DFT results

1. orthorhombic FeNbZr (Amm2, no. 38): r²SCAN average atomic basin volume of zirconium from Bader analysis 15.9 Å3, average atomic basin volume of niobium from Bader analysis 19.6 Å3, average atomic basin volume of iron from Bader analysis 17.2 Å3
2. hexagonal Sn3ZnTi5 (P63/mcm, no. 193): r²SCAN average atomic basin volume of titanium from Bader analysis 12.3 Å3, average atomic basin volume of zinc from Bader analysis 17.9 Å3, average atomic basin volume of tin from Bader analysis 27.5 Å3